r2SCAN+SOC run on Al₃FeLa₃Ge₂ (P6̄2m) finished: m_L(La) with spins along the c direction = -0.008 μB, m_L(Fe) with spins along the c direction = 0.069 μB, m_orb(Fe) for M ∥ a = 0.051 μB
r2SCAN+SOC run on Fe₃MnNb₂ (P6₃/mmc) finished: m_L(Mn) with spins along the c direction = -0.004 μB, m_L(Fe) with spins along the c direction = 0.044 μB, m_orb(Mn) for M ∥ a = 0.001 μB, m_orb(Fe) for M ∥ a = 0.045 μB
r2SCAN+SOC run on Hf3MnRu2 (P4/mmm) finished: m_L(Ru) with spins along the c direction = -0.003 μB, m_orb(Mn) for M ∥ a = -0.013 μB
r2SCAN+SOC run on Co₂Zr₃ (Immm) finished: m_orb(Co) for M ∥ a = 0.013 μB, m_L(Co) with spins along the c direction = 0.008 μB
r2SCAN+SOC run on FeLa₂SbO₇ (Imma) finished: Fe orbital magnetic moment (spin quantization axis along b) = 0.016 μB, m_L(Fe) with spins along the c direction = 0.015 μB
r2SCAN+SOC run on PdRhNiSc (Pmmm) finished: m_orb(Rh) for M ∥ a = 0.033 μB, m_orb(Pd) for M ∥ a = 0.012 μB
r2SCAN+SOC run on CrNi9Ge2 (P4/mmm) finished: m_L(Cr) with spins along the c direction = -0.004 μB, m_orb(Cr) for M ∥ a = 0.004 μB
r2SCAN+SOC run on TlPbVBr6 (P312) finished: m_L(V) with spins along the c direction = 0.002 μB, m_L(Br) with spins along the c direction = 0.002 μB, Br orbital moment for magnetization along [1 1̄ 0] = 0.002 μB
r2SCAN+SOC run on FeV₂Ge (P2₁/m) finished: m_L(Fe) with spins along the c direction = 0.051 μB, Fe orbital magnetic moment (spin quantization axis along b) = 0.047 μB
r2SCAN+SOC run on Ag2MnTi2S6 (P-31m) finished: m_orb(Mn) for M ∥ [−0.01 −0.01 1] = 0.004 μB, m_orb(Mn) for M ∥ [1 1 0.01] = 0.002 μB
r2SCAN+SOC run on Pt₃Mn₂Ti (Cmmm) finished: Ti orbital magnetic moment (spin quantization axis along b) = 0.016 μB, m_L(Ti) with spins along the c direction = -0.002 μB
r2SCAN+SOC run on BaCuMnTe3 (Cmcm) finished: m_L(Ba) with spins along the c direction = 0.003 μB, Ba orbital magnetic moment (spin quantization axis along b) = -0.001 μB, Mn orbital magnetic moment (spin quantization axis along b) = 0.039 μB